{"formula": "OH-terminated α-cristobalite SiO2(101) with 4.9 single Si-OH groups per nm²", "case": "band of the O-H stretch of weakly hydrogen-bonded OH bonded to Si (one mode per cell) at the reacting site after the step O-HfCl3* + H2S → O-HfCl2(SH)* + HCl (earlier: HfCl4 binds at O-H and loses Cl as HCl), 1.6 nm² cell", "xc": "r2SCAN+rVV10", "remark": "such values missed their lab check in r2SCAN+rVV10; the product may have lower forms; rough for a hydrogen-bonded group", "Morse-estimated fundamental ν_01 [cm-1]": 3138}
{"formula": "AlN(10-10) with 1 ML NH2 atop surface Al and 1 ML H atop surface N (one per site)", "case": "band of the N-H stretch of weakly hydrogen-bonded NH bonded to three Al (one mode per cell) at the reacting site after the step N-H* + HfCl4 → N-HfCl3* + HCl, 0.9 nm² cell", "xc": "r2SCAN+rVV10", "remark": "noisy force constants; the product may have lower forms; rough for a hydrogen-bonded group", "Morse-estimated fundamental ν_01 [cm-1]": 3167}